Crystal	Space group	Case	Functional	Remark	Result
Al1 Cu8	-	(100)-cut slab, about 8 Å thick ({110} on the underlying cubic axes), with Ag for the outermost Cu	HSEsol	-	calculated band gap 0.00 eV
Na2 O4 P1 Tl1(100) slab	I4̄2m, #121	5.6 Å film	HISS+SOC	-	calculated smallest direct gap 4.882 eV
Ag1 Ba2 Sb4 Zn3	C222, #21	-	GGA-PBEsol	-	density of states within about 0.4 eV of the Fermi level 0.242 states/eV per atom
Cr1 Fr1 K2 O4(100) slab	I4̄2m, #121	9.6 Å film	GGA-PBEsol	doubtful: the cell isn't fully relaxed	net magnetic moment 0.12 μB per atom
S4 Sn1 Zr1	Imma, #74	-	r2SCAN meta-GGA	-	lattice constant a 7.341 Å; lattice constant b 7.382 Å; lattice constant c 10.59 Å; density 3.915 g/cm³; mean distance to the nearest neighbour 2.563 Å; mean distance from Zr to its 6 nearest neighbours 2.585 Å
C6 Ti1 Zr5(100) slab	C2/m, #12	13.8 Å film	GGA-PBEsol	-	work function 4.04 eV
ordered GaSe₀.₅S₀.₅	Pm, #6	isolated sheet, 1 layer	HSE06+BSE	-	binding energy of the lowest direct exciton 0.650 eV
Hf2SnS4Se2	Cm	neutral Hf vacancy (site 1 of 2), 27-atom cell, from the pure elements	r2SCAN+D3(BJ)	-	formation energy 8.27 eV